Computed values

crystal & system & theory & remark & result \\
\hline
a-TiO2 slab with 4.1 surface OH per nm² & reaction [C4H9O3P]H* + MoO2Cl2 → [C4H9O3P]MoO2Cl* + HCl at a full inhibitor layer of butylphosphonic acid (bound by BuPO3H2 + OH* → PC4H10O3* + H2O; 3.4 per nm²), A = 1.46 nm², P = 10 Pa & transition-state theory on rev-vdW-DF2//r2SCAN+rVV10 & not checked against measurements; a chelated product may be lower; from a constrained structure, not a true saddle; one patch of a glass that a learned potential made; the products lie above the transition state; the separated products may be too high; with estimated vibrations & log10 of the net rate per site in s⁻¹, ignoring competing reactions (250 °C) -2.0; log10 of the net rate per site in s⁻¹, ignoring competing reactions (400 °C) -1.1; log10 of the net rate per site in s⁻¹, ignoring competing reactions (550 °C) -0.6 \\
methyl-terminated amorphous SiO2 with residual OH (2.8 Si-CH3 and 1.4 OH per nm²), a model of SiOCH & reaction C-H* + RuO4 → C-(RuO4·H)* at a full inhibitor layer of butyltrihydroxysilane (bound by Si(nBu)(OH)3 → SiC4H11O3* + H*; 2.8 per nm²), A = 1.45 nm², P = 10 Pa & transition-state theory on ωB97M-V//r2SCAN+rVV10 & not checked against measurements; an unconfirmed saddle; one patch of a glass that a learned potential made; the slab may have a lower form; with estimated vibrations & log10 of the rate constant of the reaction from the adsorbed state in s⁻¹ (250 °C) -1.8 \\